We ran rev-vdW-DF2 on the band of the C-H stretch of CH bonded to two C and Ru (5 modes per cell) at the reacting site after the step O-H* + RuCp2 → O-Ru(C5H5)* + CpH on (101) surface of α-cristobalite SiO2 with 4.9 Q³ silanols/nm² (in-plane cell area of 1.6 nm²) (remark: the product may have lower forms) and found that its mean bond distance of the stretching bonds is 1.090 Å. When the band of the C-Si stretch of SiH2 bonded to C and Cl (mixed with the skeletal bend at C bonded to four Si; one mode per cell) at the reacting site after the step SiH2Cl2(g) → SiH2Cl* + Cl* (at the two atoms of one dimer (bare Si and bare C)) on Si(001)-2×1 with all other surface sites capped by H (in-plane cell area of 2.4 nm²) is calculated with DFT (PBEsol) (remark: the product may have lower forms), the mean bond distance of the stretching bonds is 1.889 Å. We ran rev-vdW-DF2 on the band of the N-H stretch of hydrogen-bonded NH2 bonded to Al (one mode per cell) at the reacting site after the step N-H* + HfCl4 → N-HfCl3* + HCl on AlN(10-10), with one NH2 on each top Al and one H on each top N (0.9 nm² cell) (remark: the product may have lower forms) and found that its mean bond distance of the stretching bonds is 1.033 Å. When the band of the Si-N stretch of NH2 bonded to Hf and Si (mixed with the motion of the slab's own bonds; 4 modes per cell) at the reacting site after the step N-H* + Hf(OMe)4 → N-Hf(OMe)3* + MeOH on NH2/NH-terminated β-Si3N4(0001) (6.0 NH2 nm⁻², 6.0 NH nm⁻²) (in-plane cell area of 1.5 nm²) is calculated with rev-vdW-DF2 (remark: the product may have lower forms), the mean bond distance of the stretching bonds is 1.761 Å. We ran DFT (PBEsol) on the band of the O-H stretch of hydrogen-bonded OH bonded to two Hf (2 modes per cell) at the reacting site before the step O-H* + SiMe3(NMe2) → O-SiMe3* + HNMe2 on hydroxylated monoclinic HfO2(001), with 7.6 bridging OH per nm² (1.1 nm² cell) and found that its mean bond distance of the stretching bonds is 1.002 Å. We ran rev-vdW-DF2 on the band of the Hf-O stretch of O bonded to two Al and Hf (mixed with the skeletal bend at Al bonded to six O; Al-O stretch of O bonded to two Al and Hf; one mode per cell) at the reacting site after the step O-HfCl3* + H2O → O-HfCl2(OH)* + HCl (earlier: HfCl4 binds at O-H and loses Cl as HCl) on hydroxylated alpha-Al2O3 (0001) carrying 15.3 × 10¹⁴ bridging OH/cm² (in-plane cell area of 1.4 nm²) (remark: the product may have lower forms) and found that its mean bond distance of the stretching bonds is 1.989 Å. When the band of the O-H stretch of hydrogen-bonded OH2 bonded to Ga (the highest in wavenumber of 5 such; one mode per cell) on GaN(0001), with OH on three in four of the top Ga atoms and H2O on the rest (1.0 nm² cell) is calculated with rev-vdW-DF2 (remark: the slab has an unscreened polarization field), the mean bond distance of the stretching bonds is 1.005 Å. When the band of the symmetric Mo-O stretch of O bonded to Mo and Zn (mixed with the skeletal bend at Zn bonded to four O; one mode per cell) at the reacting site after the step O-H* + MoO2Cl2 → O-MoO2Cl* + HCl on hydroxylated w-ZnO(0001) with a bridging OH density of 5.6 nm⁻² (in-plane cell area of 1.1 nm²) is calculated with rev-vdW-DF2 (remark: the slab has an unscreened polarization field; the product may have lower forms), the mean bond distance of the stretching bonds is 1.794 Å. We ran rev-vdW-DF2 on the band of the Ge-H stretch of GeH bonded to three Ge (3 modes per cell) at the reacting site before the step O-H* + HfCl4 → O-HfCl3* + HCl on Ge(100)-(2×1) with 0.5 ML OH and 0.5 ML H (one of each on every dimer, OH all on one side of the row) (in-plane cell area of 1.3 nm²) and found that its mean bond distance of the stretching bonds is 1.555 Å. We ran DFT (PBEsol) on the band of the antisymmetric Mg-F stretch of F bonded to three Mg (mixed with the motion of the slab's own bonds; 15 modes per cell) on fluorinated MgO(111), with 13.1 bridging F per nm² (in-plane cell area of 0.9 nm²) and found that its mean bond distance of the stretching bonds is 1.969 Å. We ran r2SCAN+rVV10 on the band of the Hf-Cl stretch of Cl bonded to Hf (one mode per cell) at the reacting site after the step HfCl4 → HfCl3* + Cl* on bare ruthenium (0001) substrate (in-plane cell area of 1.0 nm²) (remark: the product may have lower forms) and found that its mean bond distance of the stretching bonds is 2.328 Å and its longitudinal interatomic force constant (Cartesian IFC) of the bond is 13.8 eV/Å². We ran rev-vdW-DF2 on the band of the Si-H stretch of SiH bonded to two Ge and Si (one mode per cell) at the reacting site after the step GeH4(g) → GeH3* + H* (at the two atoms of one dimer (bare Si and bare Si)) on clean Si0.25Ge0.75(001)-2×1 (in-plane cell area of 2.5 nm²) (remark: the product may have lower forms) and found that its mean bond distance of the stretching bonds is 1.508 Å.